Computed values

r²SCAN+D4 predicts that a two-dimensional (2D) nanosheet of rhombohedral Sb2Se2Te (R-3m, no. 166) (1 ML) has a calculated band gap of 1.09 eV.

r²SCAN+rVV10 predicts that a sheet of MoSTe (P63mc) (2 layers) (remark: doubtful) has a work function of 3.34 eV.

DFT-PBE predicts that the (11-20) surface of PdAgCuIn (P3m1) (9.1 Å film) has a mean distance to the nearest neighbour of 2.602 Å, a distance between the film's outermost nuclei of 8.693 Å and a shortest distance between two atoms of 2.462 Å.

DFT-PBE predicts that 2-manganese tetraphosphide(001) surface (9.8 Å thick layer) (remark: doubtful) has a mean distance to the nearest neighbour of 2.175 Å, a distance between the film's outermost nuclei of 9.134 Å and a shortest distance between two atoms of 2.094 Å.